Ge(100)-(2×1)-H with H–Ge–Ge–H dimers, after uptake of 0.8 O per nm², reaction H2O(g) → O(surface) + H2(g), 1.28 nm² slab cell by RPA@PBEsol//r2SCAN+rVV10 (remark: r2SCAN+rVV10 missed its lab check on metals) -> cumulative average reaction energy up to this coverage, starting from zero 0.00 eV
HBr-covered tetragonal SrTiO3(001), SrO-terminated, at 7.4 HBr per nm², starting from the bare surface, reaction HBr(g) → HBr(surface, split or whole), 1.21 nm² slab cell by rev-vdW-DF2//r2SCAN+rVV10 (remark: not checked against measurements; a rebuilt layer, which a real surface needn't reach) -> cumulative average reaction energy up to this coverage, starting from zero -1.83 eV, incremental reaction energy, averaged from 5.0 per nm² up to this coverage -1.36 eV
Ag(111) slab, initially bare, with O surface coverage of 4.6 atoms per square nanometre, reaction O(g) → O(surface), 0.86 nm² slab cell by r2SCAN+rVV10 (remark: this method missed its lab check; a rebuilt layer, which a real surface needn't reach) -> cumulative average reaction energy up to this coverage, starting from zero -3.42 eV